Computed values

formula, theory, remark, result
IrO2(110)/ML WS2 junction, r²SCAN+rVV10 with HSE06 band edges, "this method failed a lab check: a barrier's change between two contacts, against spectra", electron barrier height 1.519 eV; hole barrier height 0.548 eV
F-43m AlAs(110) on P-4m2 AlGaAs2(100) [zincblende (110)], r²SCAN+rVV10, -, reversible work per unit area to separate the interface into two free surfaces 1.99 J m-2; d_min across the interface 2.45 Å; interfacial dipole step Δ_dip 0.00 eV
P21/m ZrSe3(001) on C2221 Y3TaO7(100), r²SCAN+rVV10 with HSE06 band edges, -, valence band offset Ev(ZrSe3) − Ev(Y3TaO7) 0.03 eV; conduction band offset Ec(ZrSe3) − Ec(Y3TaO7) -4.09 eV
ZrSi2 on Ge(001), r²SCAN with HSE06 band edges, -, electron barrier height 0.46 eV; hole barrier height 0.20 eV